DFT results

According to r2SCAN+rVV10, PbFrF3 (R3m) has a density ρ of 7.28 g/cm3 and an energy relative to competing phases of -9 meV/atom.
According to r2SCANh, ScCuS2 (Pnma) has a heat of formation of -1.53 eV per atom.
According to r²SCAN, ordered Ga1.5Al1.5O4 (Cm) has an energy relative to competing phases of 50 meV/atom.
According to r²SCAN, the (10-1) surface of Sc4SiTe3 (P2/c) has an electron work function of 3.53 eV.
At the HSE06 level, Al2InZnAs3Se (Pmm2) shows a cell volume per atom of 24.3 Å³/atom.
At the r²SCAN level, LiNbZn6 (Fm-3m) shows a density ρ of 6.86 g/cm3, an E_coh per atom of 2.25 eV per atom and a D(EF) of 0.411 per eV per atom.
According to G₀W₀@r2SCAN, La4Te3I2 (P-3m1) (start: r²SCAN) has a τe at 2 eV (G₀W₀) of 2.3 fs, an electron IMFP at 2 eV (G0W0) of 0.2 nm and an electron IMFP at 5 eV (G0W0) of 0.4 nm.
According to HSE06, CsB2PO6 (C2/c) has a calculated energy gap of 7.05 eV.
According to DD-RSH-CAM with spin-orbit coupling, chalcopyrite ZnSiSb2 has a calculated DD-RSH-CAM direct–fundamental gap difference Eg,dir − Eg of 0.29 eV.
According to r2SCAN+rVV10, TlGeTe2 (P-421m) has a heat of formation of -0.14 eV per atom.
At the r²SCAN level, Ra2SiO4 (Pnma) shows a r2SCAN high-frequency relative permittivity of 3.37.
At the PBEsol+U+V level, TiMnO4 (Cmmm) (element: Mn) shows an average linear-response Hubbard U of 7.81 eV, a linear-response inter-site V averaged over the ligands of 1.45 eV and a PBEsol+U+V d-orbital weight at the VBM of 1 %.